Computed values

* Nb3WO8 (space group P2/m), +2% biaxial strain in the (001) plane, other dimensions held: r2SCAN electronic DOS in a window of about ±0.4 eV centered on the Fermi energy 0.445 states/eV per atom, direction-averaged in-plane stress σip (positive for tension) 10.44 GPa
* Ti4Ni4GeSi3 (space group Pm): LDA electronic DOS in a window of about ±0.4 eV centered on the Fermi energy 0.540 states/eV per atom
* Zr5CuPb3 (space group P63/mcm), at 2 GPa: PBEsol electronic DOS in a window of about ±0.4 eV centered on the Fermi energy 0.750 states/eV per atom
* ScNi6C2Te2 (space group Pm), +2.4% biaxial strain in the (100) plane: r2SCAN electronic DOS in a window of about ±0.4 eV centered on the Fermi energy 0.538 states/eV per atom
* TaCoAl10 (space group R-3), -1.6% biaxial strain in the (0001) plane: PBEsol electronic DOS in a window of about ±0.4 eV centered on the Fermi energy 0.353 states/eV per atom, energy relative to the unstrained structure 5.451 meV per atom, direction-averaged in-plane stress σip (positive for tension) -3.689 GPa
* HfZrN2 (space group P3m1), at 12 GPa: LDA electronic DOS in a window of about ±0.4 eV centered on the Fermi energy 0.246 states/eV per atom
* Nb6AlSiC4 (space group P-6m2), +4.5% shear strain between [11-20] and [1-100]: r2SCAN electronic DOS in a window of about ±0.4 eV centered on the Fermi energy 0.357 states/eV per atom, energy relative to the unstrained structure 9.900 meV per atom, shearing stress (τ) 5.318 GPa
* NbW3S7Se (space group Pm): r²SCAN+rVV10 (remark: doubtful: the average over energy may be far from the value at the Fermi level itself, and can even change the other way) electronic DOS in a window of about ±0.4 eV centered on the Fermi energy 0.221 states/eV per atom
* MnPt2Co9 (space group P-3m1): LDA electronic DOS in a window of about ±0.4 eV centered on the Fermi energy 1.527 states/eV per atom, spin polarization near EF -17.96 %, maximum spin magnetic moment on a single atom 2.136 μB
* spinel CuGa2O4 (space group Fd-3m): vdW-DF-cx (remark: not the ground state; doubtful) electronic DOS in a window of about ±0.4 eV centered on the Fermi energy 0.494 states/eV per atom
* WCrO4 (space group Cmmm), +1.5% uniaxial strain along [001], other dimensions held: PBE electronic DOS in a window of about ±0.4 eV centered on the Fermi energy 0.206 states/eV per atom, maximum spin magnetic moment on a single atom 2.719 μB, energy relative to the unstrained structure 2.015 meV per atom, uniaxial stress (tension positive) 4.257 GPa
* Co3Ni2Si10 (space group Immm): LAK (remark: doubtful: the k-mesh, or the interpolation on it, may be too coarse) electronic DOS in a window of about ±0.4 eV centered on the Fermi energy 0.197 states/eV per atom